Si(100)-(2×1) with one Si–NH2 and one Si–H on every dimer (same-side NH2 ordering along the row), reaction N-H* + AlMe2(OiPr) → N-AlMe(OiPr)* + CH4 (first ligand exchange), slab area 1.18 nm² per cell by transition-state theory on HSE06-D3(BJ)//r2SCAN+rVV10 with a ωB97M-V cluster correction (remark: r2SCAN+rVV10 missed its lab check on barriers) -> log10(kf/s⁻¹) at 100 °C starting from the adsorbed pre-reaction complex -3.4, log10(kf/s⁻¹) at 200 °C starting from the adsorbed pre-reaction complex 0.0, log10(kf/s⁻¹) at 300 °C starting from the adsorbed pre-reaction complex 2.3, log10(kf/s⁻¹) at 400 °C starting from the adsorbed pre-reaction complex 3.9
amorphous SiO2 with 4.1 Si-CH3 per nm², etch step (*O)3Si(CH3) + HF(g) + H2O(g) → (*O)3SiF + CH4(g) + H2O(g) (HF replacing CH3, with H2O as the proton's relay), initial bond lengths at one Si site: Si–O 1.62, 1.64, 1.67 Å, Si–C 1.85 Å, cell area 1.45 nm² by transition-state theory on ωB97M-V//r2SCAN+rVV10 (remark: r2SCAN+rVV10 missed its lab check on barriers; a lower path may exist; may include the release of crowding strain; one patch of a glass that a learned potential made; one site of one small amorphous model) -> log10 of the rate coefficient in s⁻¹ for crossing the activation barrier from the adsorbed state, 25 °C -28.2, log10 of the rate coefficient in s⁻¹ for crossing the activation barrier from the adsorbed state, 250 °C -11.5, log10 of the rate coefficient in s⁻¹ for crossing the activation barrier from the adsorbed state, 600 °C -2.6
aminated monoclinic HfO2(001), with 3.8 bridging NH2 and 3.8 bridging OH per nm², etch step *Hf + *NH2 + HCl(g) + H2O(g) → *Hf-Cl + H2O(g) + NH3(g) (HCl turning NH2 into NH3, with H2O as the proton's relay), 1.06 nm² cell by transition-state theory on rev-vdW-DF2//r2SCAN+rVV10 (remark: not checked against measurements; a barrierless path may exist; a lower path may exist; the barrier may be largely the molecule's release from another site; the products lie above the transition state; the surface is metastable, as it has a lower form) -> log10 of the rate coefficient in s⁻¹ for crossing the activation barrier from the adsorbed state, 25 °C 5.9, log10 of the rate coefficient in s⁻¹ for crossing the activation barrier from the adsorbed state, 250 °C 8.7, log10 of the rate coefficient in s⁻¹ for crossing the activation barrier from the adsorbed state, 600 °C 10.1
otherwise clean Si(001)-2×1, with its top layer of Ge, reaction GeH2* → GeH* + H* (decomposition of an adsorbed fragment; the group's H moves to a surface Ge atom that is two bonds from its site) bridging the two atoms of one dimer (Ge and Ge), 2.36 nm² cell by transition-state theory on r2SCAN+rVV10 (remark: this method missed its lab check on barriers; a lower path may exist; a state with two lone dangling bonds may have a lower, spin-polarized form) -> log10 of the rate coefficient for crossing the barrier, in s⁻¹, at 400 °C 5.7, log10 of the rate coefficient for crossing the barrier, in s⁻¹, at 600 °C 7.4, log10 of the rate coefficient for crossing the barrier, in s⁻¹, at 800 °C 8.5, log10 of the rate coefficient for crossing the barrier, in s⁻¹, at 1000 °C 9.2
β-Si3N4(0001) terminated with 6.0 NH2 and 6.0 NH groups per nm², reaction N-MoCl4* + N2H4 → N-MoCl3(NHNH2)* + HCl (co-reactant's ligand exchange; following N-H* + MoCl5 → N-MoCl4* + HCl; the grafted Mo is bonded to one N of the surface; one surface proton has also moved), periodic surface cell, 1.50 nm² by transition-state theory on RPBE//r2SCAN+rVV10 (remark: r2SCAN+rVV10 missed its lab check on barriers; a lower path may exist; the products lie above the transition state; the saddle may be that of another motion) -> lg(k/s⁻¹), adsorbed state → TS, at 300 °C 5.6, lg(k/s⁻¹), adsorbed state → TS, at 400 °C 6.8
otherwise adsorbate-free InP(110) surface, reaction C2H5* → H* + C2H4(g) (β-hydride elimination; the group's β H atom goes to a surface P atom that is bonded to its site) at two bonded surface atoms (In-C2H5 and bare P), periodic surface cell, 1.47 nm² by transition-state theory on r2SCAN+rVV10 (remark: not checked against measurements; the reference surface relaxed to a lower form) -> log10 of the rate coefficient for crossing the barrier, in s⁻¹, at 400 °C 5.9, log10 of the rate coefficient for crossing the barrier, in s⁻¹, at 550 °C 7.2, log10 of the rate coefficient for crossing the barrier, in s⁻¹, at 700 °C 8.0